hydroxylated monoclinic HfO2(-111), with 2.3 terminal OH, 2.3 bridging OH and 2.3 H2O per nm², reaction O-H* + Si2Cl6 → O-Si(SiCl3)Cl2* + HCl (first ligand exchange; SiCl3 = trichlorosilyl), 1.31 nm² cell
functional: rev-vdW-DF2//r2SCAN+rVV10
remark: r2SCAN+rVV10 missed its lab check on barriers; other bonds change too; the saddle covers only part of the step
activation barrier (from an intermediate): 0.26 eV
transition-state energy (relative to the separated reactants): -0.34 eV
reverse barrier (from an intermediate): 0.96 eV
overall barrier (largest rise from any state to a later one, desorption included): 0.71 eV

a free-standing (011) film of 8 cation layers cut from monoclinic (P21/c) Hf0.5Zr0.5O2, Hf and Zr in alternate planes, with 3 HF taken up on each face per 38 Å² cell
functional: r2SCAN+rVV10
remark: not checked against measurements; sensitive to the arrangement of H
mean bond length of F bound to 1 cation (at the face with the lower vacuum level): 1.97 Å
mean Bader charge of F bound to 1 cation (at the face with the lower vacuum level): -0.74 e
mean bond length of F bound to 2 cations (at the face with the lower vacuum level): 2.13 Å
mean Bader charge of F bound to 2 cations (at the face with the lower vacuum level): -0.77 e
mean bond length of O bound to 3 cations (at the face with the lower vacuum level): 2.08 Å
mean Bader charge of O bound to 3 cations (at the face with the lower vacuum level): -1.30 e

hexagonal La2O3 (P-3m1), Mn on La's site, charge 0, spin 2, about C1 symmetry
functional: r2SCAN on HSE06 geometries
net spin on all the La atoms: 0.03 electrons
net spin on all the Mn atoms: 3.75 electrons
net spin on all the O atoms: 0.22 electrons

Sn-substituted GaSb (F-43m, 3.12% Sn occupancy on the Ga site, 5.5×10²⁰ cm⁻³), neutral dopants in a periodic supercell, lattice constants fixed at the undoped r2SCAN+rVV10 values, without SOC
functional: r2SCAN meta-GGA
remark: the same calculation in HSE06 missed its lab check
rise of the absorption edge (undoped host with as many electrons in rigid bands): 0.592 eV
optical effective mass (undoped host with as many electrons in rigid bands): 0.171 m_e
unscreened plasma energy (undoped host with as many electrons in rigid bands): 2.11 eV

reaction of SiF₃NH₂ with NH₃ to form SiF₂(NH₂)₂ and HF in the gas phase
functional: ωB97M-V//ωB97X-D3(BJ)
remark: this method missed its lab check on activation energies
activation enthalpy at 298 K (from separated reactants, singlet path): 81.9 kJ/mol

amorphous InGaZnO4 (cooled at 3 K/ps), O atom (bonded to 1 In and 2 Ga; 2.68 Å from the defect) at interstitial H (charge +1; as a hydroxyl; nearest metals Ga at 2.2 Å, Zn at 2.4 Å, Zn at 2.4 Å, Zn at 2.5 Å and In at 2.7 Å)
functional: LAK on r2SCAN geometries
remark: such values missed their lab check; a learned potential made the glass
quadrupole coupling C_Q of ¹⁷O: 5.38 MHz

gas-phase insertion pathway from SiH₂I₂ + SiF₂ to SiHF₂SiHI₂
functional: ωB97X-D3(BJ)
Si-H distance (reacting bond in the first reactant): 1.48 Å
Si-H Mayer bond order (reacting bond in the first reactant): 0.94
Hirshfeld charge on the Si in the first reactant: 0.24 e

bare Si(100), with buckled dimers (p(2×2)), C atom (bonded to 3 C and N; C-C 1.52 to 1.53 Å, C-N 1.55 Å) of intact adsorbed SiH2(NHtBu)2, coverage 0.42 per nm²
functional: r2SCAN on r2SCAN+rVV10 geometries
remark: at best metastable, as a reacted form is lower
Bader charge of C (ground state): 0.28 e
Bader charge of C (with the core hole, counting its charge): -0.73 e
adsorbate's gain of Bader electrons with the core hole (which overstates the charge transfer): 0.24

vacancy-compensated Tb-doped Pca2₁ Hf₀.₅Zr₀.₅O₂, Tb on 6.25% of cation sites and vacancies on 1.56% of O sites, cell and ions relaxed to zero stress, single Hf₁₅Zr₁₅Tb₂O₆₃ SQS cell
functional: DFT-LDA
remark: not checked against measurements
mean optical permittivity: 5.26

anatase titanium(IV) oxide (I4₁/amd, No. 141), substitutional vanadium impurity at the Ti site, charge -1, spin 1, about C2v symmetry, nucleus: O with 2 Ti at 1.88 to 1.95 Å and 1 V at 1.97 Å, 1.97 Å from the atom with the most spin, mean of 2 alike
functional: r2SCAN on HSE06 geometries
remark: in a test radical the isotropic part was over 25% off the all-electron value
isotropic ¹⁷O hyperfine coupling a: 4.14 MHz
axial ¹⁷O hyperfine coupling b (A∥ = a + 2b): -0.25 MHz

the reaction Ir(cod)(Cp)* + O* → Ir(cyclo[CCH2CH2CHCHCH2CH2CH])(Cp)* + OH* on Ir(211), cod: 1,5-cyclooctadiene
functional: rev-vdW-DF2
remark: the barrier may be far too high, as the path may not begin at the reactant's lowest pose
C-H distance in the transition state (breaking bond): 1.24 Å
H-O distance in the transition state (forming bond): 1.38 Å
magnitude of the transition state's imaginary frequency (rigid slab): 913 cm-1
net Bader charge on the adsorbate in the transition state: -0.44 e
zero-point correction to the forward barrier: -0.17 eV

HNMe2 adsorbed on diamond(111), with one H on each top C atom, associative (non-dissociative) adsorption at 1.14 nm⁻²
functional: RPBE-D3//r2SCAN+rVV10
remark: not checked against measurements
adsorption energy (negative if bound): -0.26 eV